DFT results

* Y2O2Te (I4/mmm), (100) surface, 3.9 Å film: DFT-LDA CBM depth below vacuum 3.52 eV
* In3PAs2 (P3m1), (11-20) surface plane, 6.5 Å thick: DFT-LDA CBM depth below vacuum 4.62 eV
* ordered Ge0.25Si0.75 (C2), (100) surface plane, 10.1 Å thick hydrogen-passivated film: GGA-PBEsol CBM depth below vacuum 3.85 eV
* ordered In0.5Ga0.25Al0.25As (Cm), (010) surface plane, 4.2 Å thick: GGA-PBE CBM depth below vacuum 3.59 eV
* ordered InSe0.5S0.5 (R3m), 2D form, 2 layers thick: HSE06 hybrid DFT CBM depth below vacuum 4.15 eV
* LiAsSe2 (C2/m), (110) surface plane, 10.8 Å thick: HSE06@PBE CBM depth below vacuum 4.45 eV
* t-hafnium(IV) oxide, (100) surface plane, 10.8 Å thick: HSE06@PBE CBM depth below vacuum 1.50 eV [experiment: HfO2 (phase not stated): electron affinity = 2.5 eV]
* wurtzite aluminum monophosphide, (11-20) surface plane, 15.5 Å thick: DFT-LDA CBM depth below vacuum 4.00 eV
* β-germanium(II) telluride, (100) surface plane, 12.0 Å thick: rVV10 (remark: doubtful: the cells may differ in a second way, such as a distortion that only some of them made, so their differences needn't come from the stated change) CBM depth below vacuum 3.83 eV [experiment: GeTe (R3m): electron affinity = 4.2 eV (2e+20 carriers per cm³, from Al-Al2O3-GeTe junction, tunnelling)]
* rock salt stannous telluride, (001) surface plane, 9.6 Å thick: HSEsol CBM depth below vacuum 3.90 eV [experiment: SnTe (Fm-3m): electron affinity = 4.2 eV (8e+20 carriers per cm³, from Al-Al2O3-SnTe junction, tunnelling)]
* Zn3Si2GeCl18, 2D form: HSE06@PBE CBM depth below vacuum 4.90 eV
* Bi2Te3 (R-3m), sheet, 2 layers: PBE+D3(BJ) CBM depth below vacuum 4.42 eV [experiment: Bi2Te3 (R-3m): electron affinity = 5.2 eV]
* CdGeCl6, 2D form: r2SCAN meta-GGA CBM depth below vacuum 4.91 eV
* MoSeTe (Cm), sheet, 2 layers: DFT-LDA (remark: doubtful) CBM depth below vacuum 4.39 eV
* gallium(III) antimonide (GaSb), (11-20)-oriented film, ≈8-Å-thick layer: DFT-LDA CBM depth below vacuum 4.10 eV
* caesium magnesium chloride (CsMgCl3), (11-20)-oriented film, about 7 Å thick, orientation given in the ordered crystal's axes, with hydrogen in place of the outermost chlorine: PBEsol+D3(BJ) CBM depth below vacuum 1.15 eV